Relaxed structures from a DFT study of IrCp(CO)2 adsorbed on Ir(211) precovered with 5.5 H per nm²

They can include metastable forms and reference structures, such as a clean host or a free molecule. Learned potentials proposed many of the starting structures, and made any amorphous part.

A slab (C7H15Ir121O2), relaxed in rev-vdW-DF2 with the first 60 atoms held:
145
Lattice="13.643 0 0 -2.7286 13.3674 0 0 0 25" pbc="T T F"
Ir 6.822 0 6
Ir -0.273 1.337 6
Ir 6.276 2.674 6
Ir -0.819 4.01 6
Ir 5.73 5.347 6
Ir -1.364 6.684 6
Ir 5.184 8.02 6
Ir -1.91 9.357 6
Ir 4.639 10.694 6
Ir -2.456 12.031 6
Ir 2.183 0.446 6.788
Ir 8.732 1.782 6.788
Ir 1.637 3.119 6.788
Ir 8.186 4.456 6.788
Ir 1.091 5.792 6.788
Ir 7.64 7.129 6.788
Ir 0.546 8.466 6.788
Ir 7.094 9.803 6.788
Ir 0 11.139 6.788
Ir 6.549 12.476 6.788
Ir 11.187 0.891 7.575
Ir 4.093 2.228 7.575
Ir 10.642 3.565 7.575
Ir 3.547 4.901 7.575
Ir 10.096 6.238 7.575
Ir 3.002 7.575 7.575
Ir 9.55 8.912 7.575
Ir 2.456 10.248 7.575
Ir 9.004 11.585 7.575
Ir 1.91 12.922 7.575
Ir 0 0 8.363
Ir 6.549 1.337 8.363
Ir -0.546 2.674 8.363
Ir 6.003 4.01 8.363
Ir -1.091 5.347 8.363
Ir 5.457 6.684 8.363
Ir -1.637 8.02 8.363
Ir 4.912 9.357 8.363
Ir -2.183 10.694 8.363
Ir 4.366 12.031 8.363
Ir 9.004 0.446 9.151
Ir 1.91 1.782 9.151
Ir 8.459 3.119 9.151
Ir 1.364 4.456 9.151
Ir 7.913 5.792 9.151
Ir 0.819 7.129 9.151
Ir 7.367 8.466 9.151
Ir 0.273 9.803 9.151
Ir 6.822 11.139 9.151
Ir -0.273 12.476 9.151
Ir 4.366 0.891 9.938
Ir 10.914 2.228 9.938
Ir 3.82 3.565 9.938
Ir 10.369 4.901 9.938
Ir 3.274 6.238 9.938
Ir 9.823 7.575 9.938
Ir 2.729 8.912 9.938
Ir 9.277 10.248 9.938
Ir 2.183 11.585 9.938
Ir 8.732 12.922 9.938
Ir 13.342 1.33 10.717
Ir 6.25 2.661 10.7
Ir 12.796 4.007 10.72
Ir 5.698 5.338 10.717
Ir 12.258 6.677 10.708
Ir 5.155 8.023 10.702
Ir 11.704 9.349 10.71
Ir 4.615 10.691 10.708
Ir 11.16 12.023 10.71
Ir 4.064 13.363 10.708
Ir 2.152 0.438 11.458
Ir 8.702 1.777 11.468
Ir 1.602 3.112 11.478
Ir 8.146 4.45 11.484
Ir 1.064 5.783 11.468
Ir 7.605 7.119 11.47
Ir 0.513 8.452 11.466
Ir 7.056 9.797 11.468
Ir -0.033 11.129 11.46
Ir 6.518 12.473 11.461
Ir 2.464 10.248 12.242
Ir 11.197 0.895 12.279
Ir 4.101 2.234 12.294
Ir 10.65 3.565 12.283
Ir 3.549 4.913 12.301
Ir 10.102 6.234 12.274
Ir 3.009 7.586 12.275
Ir 9.559 8.912 12.271
Ir 9.018 11.59 12.272
Ir 1.926 12.924 12.275
Ir 6.557 1.339 13.101
Ir 6.007 3.994 13.123
Ir -1.083 5.347 13.122
Ir 5.468 6.699 13.078
Ir -1.635 8.011 13.112
Ir 4.94 9.362 13.139
Ir -2.179 10.697 13.113
Ir 4.368 12.035 13.111
Ir -2.72 13.356 13.119
Ir -0.502 2.681 13.156
Ir 8.974 0.435 13.781
Ir 1.894 1.746 13.781
Ir 8.436 3.096 13.798
Ir 1.363 4.456 13.802
Ir 7.883 5.785 13.826
Ir 0.792 7.111 13.776
Ir 7.367 8.479 13.783
Ir 0.215 9.786 13.764
Ir 6.8 11.148 13.779
Ir -0.299 12.466 13.777
Ir 9.747 7.562 14.549
Ir 2.068 11.528 14.519
Ir 4.283 0.873 14.58
Ir 10.826 2.204 14.582
Ir 3.758 3.509 14.597
Ir 10.273 4.891 14.558
Ir 2.604 8.931 14.556
Ir 9.198 10.236 14.551
Ir 8.637 12.89 14.554
Ir 3.173 6.228 14.661
H 12.599 2.57 14.813
H 4.377 9.193 14.808
Ir 5.706 5.353 15.464
H 2.377 12.871 15.516
H 10.493 6.315 15.628
H 9.982 9.002 15.602
H 9.406 11.668 15.626
H 11.385 0.907 15.701
H 10.847 3.631 15.697
H 2.759 7.646 15.713
H 2.632 10.318 15.714
C 4.867 1.583 16.529
C 4.027 5.953 16.474
H 6.959 0.711 16.583
C 4.427 2.992 16.628
C 6.806 6.361 16.589
C 6.331 1.6 16.653
C 6.772 2.87 16.886
H 7.812 3.16 17.047
C 5.64 3.8 16.974
H 4.301 0.845 17.121
H 3.499 3.203 17.179
O 7.412 6.932 17.391
O 3.705 6.084 17.605
H 5.567 4.367 17.912

A slab (C7H15Ir121O2), relaxed in rev-vdW-DF2 with the first 60 atoms held:
145
Lattice="13.643 0 0 -2.7286 13.3674 0 0 0 25" pbc="T T F"
Ir 6.822 0 6
Ir -0.273 1.337 6
Ir 6.276 2.674 6
Ir -0.819 4.01 6
Ir 5.73 5.347 6
Ir -1.364 6.684 6
Ir 5.184 8.02 6
Ir -1.91 9.357 6
Ir 4.639 10.694 6
Ir -2.456 12.031 6
Ir 2.183 0.446 6.788
Ir 8.732 1.782 6.788
Ir 1.637 3.119 6.788
Ir 8.186 4.456 6.788
Ir 1.091 5.792 6.788
Ir 7.64 7.129 6.788
Ir 0.546 8.466 6.788
Ir 7.094 9.803 6.788
Ir 0 11.139 6.788
Ir 6.549 12.476 6.788
Ir 11.187 0.891 7.575
Ir 4.093 2.228 7.575
Ir 10.642 3.565 7.575
Ir 3.547 4.901 7.575
Ir 10.096 6.238 7.575
Ir 3.002 7.575 7.575
Ir 9.55 8.912 7.575
Ir 2.456 10.248 7.575
Ir 9.004 11.585 7.575
Ir 1.91 12.922 7.575
Ir 0 0 8.363
Ir 6.549 1.337 8.363
Ir -0.546 2.674 8.363
Ir 6.003 4.01 8.363
Ir -1.091 5.347 8.363
Ir 5.457 6.684 8.363
Ir -1.637 8.02 8.363
Ir 4.912 9.357 8.363
Ir -2.183 10.694 8.363
Ir 4.366 12.031 8.363
Ir 9.004 0.446 9.151
Ir 1.91 1.782 9.151
Ir 8.459 3.119 9.151
Ir 1.364 4.456 9.151
Ir 7.913 5.792 9.151
Ir 0.819 7.129 9.151
Ir 7.367 8.466 9.151
Ir 0.273 9.803 9.151
Ir 6.822 11.139 9.151
Ir -0.273 12.476 9.151
Ir 4.366 0.891 9.938
Ir 10.914 2.228 9.938
Ir 3.82 3.565 9.938
Ir 10.369 4.901 9.938
Ir 3.274 6.238 9.938
Ir 9.823 7.575 9.938
Ir 2.729 8.912 9.938
Ir 9.277 10.248 9.938
Ir 2.183 11.585 9.938
Ir 8.732 12.922 9.938
Ir 6.795 0.001 10.715
Ir 13.344 1.323 10.69
Ir 6.249 2.665 10.72
Ir 12.797 4.004 10.712
Ir 5.707 5.336 10.716
Ir 12.251 6.686 10.698
Ir 5.145 8.011 10.722
Ir 11.701 9.349 10.71
Ir 4.61 10.694 10.712
Ir 11.154 12.022 10.71
Ir 2.143 0.434 11.458
Ir 8.707 1.778 11.464
Ir 1.604 3.117 11.468
Ir 8.161 4.45 11.46
Ir 1.068 5.787 11.472
Ir 7.596 7.12 11.471
Ir 0.522 8.457 11.463
Ir 7.047 9.796 11.474
Ir -0.041 11.125 11.462
Ir 6.517 12.473 11.469
Ir 11.206 0.894 12.27
Ir 4.108 2.237 12.296
Ir 10.643 3.571 12.269
Ir 3.55 4.902 12.307
Ir 10.096 6.24 12.277
Ir 3.007 7.55 12.327
Ir 9.549 8.912 12.267
Ir 2.469 10.251 12.262
Ir 9.003 11.576 12.277
Ir 1.924 12.919 12.264
Ir 0.02 0.006 13.134
Ir 6.569 1.351 13.134
Ir -0.535 2.664 13.11
Ir 6.02 4.01 13.123
Ir 12.538 5.376 13.087
Ir 5.475 6.672 13.132
Ir -1.636 8.022 13.105
Ir 4.935 9.364 13.141
Ir -2.159 10.697 13.132
Ir 4.38 12.045 13.109
Ir 9.008 0.472 13.794
Ir 1.903 1.722 13.756
Ir 8.458 3.115 13.798
Ir 1.299 4.452 13.761
Ir 7.9 5.776 13.782
Ir 0.763 7.158 13.783
Ir 7.355 8.461 13.781
Ir 0.246 9.793 13.775
Ir 6.797 11.147 13.784
Ir -0.276 12.461 13.775
Ir 4.29 0.837 14.514
Ir 10.298 4.902 14.549
Ir 2.091 11.573 14.545
Ir 8.629 12.901 14.538
Ir 10.903 2.224 14.611
Ir 3.665 3.488 14.563
Ir 9.72 7.553 14.552
Ir 2.617 8.944 14.578
Ir 9.185 10.214 14.576
Ir 3.112 6.173 14.724
H 4.905 6.52 14.772
H 4.388 9.266 14.804
H 10.928 10.613 14.806
H 10.356 13.317 14.822
Ir -0.74 4.098 15.451
H 2.334 12.995 15.607
H 10.34 6.34 15.668
H 3.177 7.703 15.674
H 9.746 8.928 15.71
H 2.646 10.324 15.725
H 9.084 11.587 15.707
C 12.052 2.398 16.274
C 2.498 3.24 16.404
C 1.35 4.214 16.529
C 2.04 5.56 16.567
H 2.339 2.193 16.666
C 3.744 3.922 16.675
C 12.476 5.274 16.823
C 3.452 5.365 16.765
H 1.509 6.427 16.963
H 4.617 3.469 17.147
O 12.199 1.844 17.307
H 4.104 6.051 17.307
H 0.88 4.023 17.512
O 12.266 6.019 17.685

A slab (C7H15Ir121O2), relaxed in rev-vdW-DF2 with the first 60 atoms held:
145
Lattice="13.643 0 0 -2.7286 13.3674 0 0 0 25" pbc="T T F"
Ir 6.822 0 6
Ir -0.273 1.337 6
Ir 6.276 2.674 6
Ir -0.819 4.01 6
Ir 5.73 5.347 6
Ir -1.364 6.684 6
Ir 5.184 8.02 6
Ir -1.91 9.357 6
Ir 4.639 10.694 6
Ir -2.456 12.031 6
Ir 2.183 0.446 6.788
Ir 8.732 1.782 6.788
Ir 1.637 3.119 6.788
Ir 8.186 4.456 6.788
Ir 1.091 5.792 6.788
Ir 7.64 7.129 6.788
Ir 0.546 8.466 6.788
Ir 7.094 9.803 6.788
Ir 0 11.139 6.788
Ir 6.549 12.476 6.788
Ir 11.187 0.891 7.575
Ir 4.093 2.228 7.575
Ir 10.642 3.565 7.575
Ir 3.547 4.901 7.575
Ir 10.096 6.238 7.575
Ir 3.002 7.575 7.575
Ir 9.55 8.912 7.575
Ir 2.456 10.248 7.575
Ir 9.004 11.585 7.575
Ir 1.91 12.922 7.575
Ir 0 0 8.363
Ir 6.549 1.337 8.363
Ir -0.546 2.674 8.363
Ir 6.003 4.01 8.363
Ir -1.091 5.347 8.363
Ir 5.457 6.684 8.363
Ir -1.637 8.02 8.363
Ir 4.912 9.357 8.363
Ir -2.183 10.694 8.363
Ir 4.366 12.031 8.363
Ir 9.004 0.446 9.151
Ir 1.91 1.782 9.151
Ir 8.459 3.119 9.151
Ir 1.364 4.456 9.151
Ir 7.913 5.792 9.151
Ir 0.819 7.129 9.151
Ir 7.367 8.466 9.151
Ir 0.273 9.803 9.151
Ir 6.822 11.139 9.151
Ir -0.273 12.476 9.151
Ir 4.366 0.891 9.938
Ir 10.914 2.228 9.938
Ir 3.82 3.565 9.938
Ir 10.369 4.901 9.938
Ir 3.274 6.238 9.938
Ir 9.823 7.575 9.938
Ir 2.729 8.912 9.938
Ir 9.277 10.248 9.938
Ir 2.183 11.585 9.938
Ir 8.732 12.922 9.938
Ir 6.798 -0.001 10.715
Ir 13.345 1.323 10.691
Ir 6.248 2.668 10.719
Ir 12.798 4.001 10.711
Ir 5.705 5.338 10.716
Ir 12.249 6.685 10.701
Ir 5.146 8.015 10.722
Ir 11.703 9.352 10.709
Ir 4.612 10.691 10.71
Ir 11.155 12.023 10.71
Ir -0.035 11.132 11.449
Ir 2.146 0.437 11.462
Ir 8.706 1.779 11.464
Ir 1.606 3.116 11.476
Ir 8.16 4.452 11.462
Ir 1.067 5.782 11.471
Ir 7.597 7.119 11.472
Ir 0.511 8.458 11.47
Ir 7.055 9.794 11.463
Ir 6.518 12.474 11.467
Ir 11.208 0.893 12.274
Ir 4.106 2.241 12.303
Ir 10.644 3.57 12.265
Ir 3.549 4.895 12.312
Ir 10.091 6.242 12.281
Ir 3.007 7.554 12.318
Ir 9.551 8.913 12.267
Ir 2.469 10.254 12.26
Ir 9.007 11.58 12.275
Ir 1.924 12.92 12.255
Ir 0.023 0.003 13.138
Ir 6.574 1.347 13.12
Ir -0.532 2.667 13.114
Ir 6.022 4.011 13.113
Ir 12.539 5.369 13.076
Ir 5.477 6.678 13.135
Ir -1.62 8.036 13.132
Ir 4.906 9.358 13.115
Ir -2.184 10.696 13.108
Ir 4.386 12.037 13.114
Ir 9.011 0.47 13.793
Ir 1.905 1.728 13.766
Ir 8.455 3.115 13.796
Ir 1.304 4.451 13.776
Ir 7.897 5.776 13.781
Ir 0.784 7.158 13.777
Ir 7.329 8.475 13.778
Ir 0.238 9.819 13.774
Ir 6.781 11.13 13.778
Ir -0.295 12.45 13.772
Ir 4.305 0.813 14.528
Ir 10.283 4.887 14.55
Ir 2.614 8.953 14.542
Ir 9.158 10.222 14.55
Ir 2.102 11.569 14.54
Ir 8.633 12.885 14.536
Ir 10.899 2.22 14.61
Ir 3.696 3.514 14.627
Ir 9.714 7.571 14.577
Ir 3.127 6.207 14.717
H 4.943 6.481 14.77
H 11.48 7.901 14.803
H 10.351 13.354 14.816
H 4.764 2.268 15.389
Ir -0.767 4.114 15.447
H 3.376 7.778 15.585
H 2.868 10.339 15.632
H 2.345 12.998 15.623
H 10.12 6.282 15.715
H 9.717 8.965 15.713
H 9.225 11.6 15.675
C 12.036 2.409 16.274
C 2.479 3.36 16.449
C 1.313 4.314 16.518
C 1.975 5.676 16.536
H 2.334 2.318 16.738
C 3.698 4.08 16.737
C 12.407 5.293 16.803
C 3.383 5.515 16.789
H 1.413 6.546 16.88
O 12.189 1.866 17.313
H 4.563 3.661 17.251
H 4.002 6.222 17.342
H 0.832 4.142 17.498
O 12.183 6.043 17.657

A slab (C7H15Ir121O2), relaxed in rev-vdW-DF2 with the first 60 atoms held:
145
Lattice="13.643 0 0 -2.7286 13.3674 0 0 0 25" pbc="T T F"
Ir 6.822 0 6
Ir -0.273 1.337 6
Ir 6.276 2.674 6
Ir -0.819 4.01 6
Ir 5.73 5.347 6
Ir -1.364 6.684 6
Ir 5.184 8.02 6
Ir -1.91 9.357 6
Ir 4.639 10.694 6
Ir -2.456 12.031 6
Ir 2.183 0.446 6.788
Ir 8.732 1.782 6.788
Ir 1.637 3.119 6.788
Ir 8.186 4.456 6.788
Ir 1.091 5.792 6.788
Ir 7.64 7.129 6.788
Ir 0.546 8.466 6.788
Ir 7.094 9.803 6.788
Ir 0 11.139 6.788
Ir 6.549 12.476 6.788
Ir 11.187 0.891 7.575
Ir 4.093 2.228 7.575
Ir 10.642 3.565 7.575
Ir 3.547 4.901 7.575
Ir 10.096 6.238 7.575
Ir 3.002 7.575 7.575
Ir 9.55 8.912 7.575
Ir 2.456 10.248 7.575
Ir 9.004 11.585 7.575
Ir 1.91 12.922 7.575
Ir 0 0 8.363
Ir 6.549 1.337 8.363
Ir -0.546 2.674 8.363
Ir 6.003 4.01 8.363
Ir -1.091 5.347 8.363
Ir 5.457 6.684 8.363
Ir -1.637 8.02 8.363
Ir 4.912 9.357 8.363
Ir -2.183 10.694 8.363
Ir 4.366 12.031 8.363
Ir 9.004 0.446 9.151
Ir 1.91 1.782 9.151
Ir 8.459 3.119 9.151
Ir 1.364 4.456 9.151
Ir 7.913 5.792 9.151
Ir 0.819 7.129 9.151
Ir 7.367 8.466 9.151
Ir 0.273 9.803 9.151
Ir 6.822 11.139 9.151
Ir -0.273 12.476 9.151
Ir 4.366 0.891 9.938
Ir 10.914 2.228 9.938
Ir 3.82 3.565 9.938
Ir 10.369 4.901 9.938
Ir 3.274 6.238 9.938
Ir 9.823 7.575 9.938
Ir 2.729 8.912 9.938
Ir 9.277 10.248 9.938
Ir 2.183 11.585 9.938
Ir 8.732 12.922 9.938
Ir 6.799 0 10.716
Ir 13.348 1.319 10.696
Ir 6.249 2.669 10.718
Ir 12.799 3.999 10.713
Ir 5.706 5.339 10.714
Ir 12.249 6.685 10.7
Ir 5.146 8.015 10.723
Ir 11.703 9.354 10.71
Ir 4.613 10.691 10.711
Ir 11.158 12.025 10.706
Ir 2.159 0.44 11.45
Ir -0.034 11.133 11.45
Ir 8.709 1.776 11.468
Ir 1.607 3.115 11.475
Ir 8.16 4.454 11.465
Ir 1.066 5.782 11.469
Ir 7.598 7.12 11.473
Ir 0.511 8.457 11.47
Ir 7.057 9.799 11.466
Ir 6.517 12.475 11.474
Ir 11.208 0.892 12.276
Ir 4.104 2.24 12.305
Ir 10.645 3.568 12.265
Ir 3.552 4.894 12.315
Ir 10.092 6.241 12.278
Ir 3.007 7.554 12.319
Ir 9.55 8.913 12.268
Ir 2.468 10.253 12.261
Ir 9.006 11.582 12.269
Ir 1.923 12.92 12.255
Ir 6.572 1.348 13.12
Ir -0.532 2.656 13.12
Ir 6.019 4.012 13.111
Ir 12.539 5.368 13.078
Ir 5.477 6.676 13.133
Ir -1.62 8.033 13.131
Ir 4.91 9.361 13.118
Ir -2.185 10.699 13.109
Ir 4.371 12.034 13.1
Ir -2.727 13.362 13.131
Ir 8.986 0.495 13.815
Ir 1.886 1.711 13.762
Ir 8.46 3.119 13.797
Ir 1.301 4.451 13.768
Ir 7.898 5.777 13.783
Ir 0.784 7.156 13.777
Ir 7.339 8.477 13.782
Ir 0.234 9.818 13.772
Ir 6.777 11.101 13.801
Ir -0.318 12.455 13.768
Ir 4.293 0.81 14.527
Ir 2.611 8.952 14.543
Ir 9.191 10.229 14.547
Ir 2.087 11.568 14.54
Ir 8.691 12.893 14.529
Ir 10.92 2.225 14.614
Ir 3.683 3.508 14.627
Ir 10.286 4.889 14.55
Ir 9.72 7.568 14.577
Ir 3.124 6.203 14.717
H 4.941 6.482 14.768
H 11.485 7.892 14.804
H 6.862 12.579 15.043
H 4.745 2.26 15.396
Ir -0.754 4.111 15.449
H 3.374 7.776 15.584
H 2.855 10.343 15.632
H 9.477 11.652 15.589
H 2.322 12.992 15.629
H 10.124 6.28 15.717
H 9.746 8.968 15.707
C 12.08 2.385 16.265
C 2.474 3.357 16.454
C 1.309 4.313 16.53
C 1.974 5.674 16.54
H 2.329 2.315 16.743
C 3.694 4.076 16.737
C 12.409 5.289 16.802
C 3.382 5.511 16.788
H 1.417 6.547 16.884
H 4.562 3.656 17.247
O 12.247 1.822 17.291
H 4.004 6.218 17.339
H 0.842 4.144 17.519
O 12.178 6.042 17.652

A slab (C7H15Ir121O2), relaxed in rev-vdW-DF2 with the first 60 atoms held:
145
Lattice="13.643 0 0 -2.7286 13.3674 0 0 0 25" pbc="T T F"
Ir 6.822 0 6
Ir -0.273 1.337 6
Ir 6.276 2.674 6
Ir -0.819 4.01 6
Ir 5.73 5.347 6
Ir -1.364 6.684 6
Ir 5.184 8.02 6
Ir -1.91 9.357 6
Ir 4.639 10.694 6
Ir -2.456 12.031 6
Ir 2.183 0.446 6.788
Ir 8.732 1.782 6.788
Ir 1.637 3.119 6.788
Ir 8.186 4.456 6.788
Ir 1.091 5.792 6.788
Ir 7.64 7.129 6.788
Ir 0.546 8.466 6.788
Ir 7.094 9.803 6.788
Ir 0 11.139 6.788
Ir 6.549 12.476 6.788
Ir 11.187 0.891 7.575
Ir 4.093 2.228 7.575
Ir 10.642 3.565 7.575
Ir 3.547 4.901 7.575
Ir 10.096 6.238 7.575
Ir 3.002 7.575 7.575
Ir 9.55 8.912 7.575
Ir 2.456 10.248 7.575
Ir 9.004 11.585 7.575
Ir 1.91 12.922 7.575
Ir 0 0 8.363
Ir 6.549 1.337 8.363
Ir -0.546 2.674 8.363
Ir 6.003 4.01 8.363
Ir -1.091 5.347 8.363
Ir 5.457 6.684 8.363
Ir -1.637 8.02 8.363
Ir 4.912 9.357 8.363
Ir -2.183 10.694 8.363
Ir 4.366 12.031 8.363
Ir 9.004 0.446 9.151
Ir 1.91 1.782 9.151
Ir 8.459 3.119 9.151
Ir 1.364 4.456 9.151
Ir 7.913 5.792 9.151
Ir 0.819 7.129 9.151
Ir 7.367 8.466 9.151
Ir 0.273 9.803 9.151
Ir 6.822 11.139 9.151
Ir -0.273 12.476 9.151
Ir 4.366 0.891 9.938
Ir 10.914 2.228 9.938
Ir 3.82 3.565 9.938
Ir 10.369 4.901 9.938
Ir 3.274 6.238 9.938
Ir 9.823 7.575 9.938
Ir 2.729 8.912 9.938
Ir 9.277 10.248 9.938
Ir 2.183 11.585 9.938
Ir 8.732 12.922 9.938
Ir 13.342 1.337 10.71
Ir 6.245 2.661 10.721
Ir 12.794 4.01 10.707
Ir 5.7 5.341 10.715
Ir 12.254 6.673 10.704
Ir 5.157 8.02 10.714
Ir 11.705 9.351 10.716
Ir 4.621 10.693 10.713
Ir 11.162 12.042 10.687
Ir 4.064 13.357 10.723
Ir 2.151 0.443 11.479
Ir 8.696 1.772 11.463
Ir 1.611 3.112 11.459
Ir 8.142 4.447 11.47
Ir 1.063 5.784 11.459
Ir 7.6 7.123 11.477
Ir 0.512 8.468 11.471
Ir 7.066 9.798 11.466
Ir -0.031 11.138 11.479
Ir 6.52 12.467 11.47
Ir 11.182 0.9 12.276
Ir 4.102 2.209 12.296
Ir 10.648 3.566 12.262
Ir 3.558 4.898 12.275
Ir 10.099 6.242 12.282
Ir 3.015 7.571 12.269
Ir 9.557 8.904 12.264
Ir 2.469 10.263 12.288
Ir 9.015 11.592 12.268
Ir 1.912 12.906 12.318
Ir -0.001 0.009 13.106
Ir 6.536 1.319 13.127
Ir -0.547 2.686 13.114
Ir 6.037 4.003 13.14
Ir -1.09 5.347 13.102
Ir 5.504 6.703 13.145
Ir -1.627 8.014 13.146
Ir 4.93 9.366 13.112
Ir -2.186 10.702 13.069
Ir 4.369 12.032 13.12
Ir 8.964 0.443 13.783
Ir 1.863 1.816 13.765
Ir 8.443 3.103 13.782
Ir 1.322 4.45 13.777
Ir 7.921 5.791 13.79
Ir 0.79 7.088 13.775
Ir 7.39 8.488 13.807
Ir 0.253 9.758 13.776
Ir 6.827 11.123 13.796
Ir -0.337 12.484 13.818
Ir 2.652 8.845 14.525
Ir 8.62 12.922 14.538
Ir 4.215 0.844 14.617
Ir 10.811 2.227 14.551
Ir 3.716 3.551 14.573
Ir 10.289 4.871 14.552
Ir 3.175 6.215 14.57
Ir 9.78 7.557 14.552
Ir 9.238 10.259 14.606
Ir 2.061 11.494 14.65
H 5.469 3.937 14.805
H 4.951 6.559 14.8
H 10.366 13.178 14.79
H 3.167 10.319 15.414
Ir -1.807 9.548 15.453
H 11.036 3.64 15.639
H 10.488 6.275 15.626
H 11.388 0.963 15.674
H 4.346 2.294 15.667
H 3.605 4.907 15.739
H 3.228 7.631 15.699
C -0.703 12.551 15.915
H -1.666 13.028 16.13
C 10.221 10.468 16.373
C -0.544 11.136 16.439
C 0.523 13.341 16.353
C 0.961 11.009 16.538
C 1.547 12.318 16.657
C -1.288 8.392 16.809
H 1.408 10.138 17.02
H 3.095 0.787 17.073
H 2.442 12.54 17.239
O 9.99 10.91 17.444
H -0.96 11.065 17.463
O -0.944 7.648 17.627
